DFT results

GGA-PBE predicts that Nb2ZrHfO8 [Pm, No. 6] has a volumetric mass density of 7.128 g/cm3, an average nearest-neighbour interatomic distance of 2.085 Å, an a-axis length of 5.404 Å, a b of 3.320 Å, a lattice parameter c of 7.912 Å and an angle between the a and c axes of the conventional cell of 106.7 deg.
r2SCAN meta-GGA predicts that a two-dimensional crystal of PtZrSe2Te2 (both in-plane lattice constants changed by -1.5%) has a computed smallest valence-to-conduction band gap at the same k-point of 0.669 eV.
r2SCAN meta-GGA gives Ba4Ni6WO16 [I-4m2] a maximum atom-resolved spin moment of 1.810 μB.
RPBE gives zincblende BiGa (-3% (110) biaxial strain) (remark: without LO-TO splitting) a highest optical phonon frequency at Γ of 181 cm^-1.